First-principles data

Within DFT-LDA, ordered CdGa<sub>4</sub>P<sub>4</sub>Se<sub>0.5</sub>S<sub>0.5</sub> [Pm] (remark: doubtful: it includes the strain energy of another functional's geometry) is found to have an energy of mixing ΔE<sub>mix</sub> (reference states: CdGa<sub>4</sub>P<sub>4</sub>S and CdGa<sub>4</sub>P<sub>4</sub>Se, both in space group R3m) of 0.153 meV atom⁻¹.